Crystal, Symmetry, Case, Method, CBM depth below vacuum [eV]
MnCoO4, C2/m, "sheet, 2 layers", r2SCAN, 7.73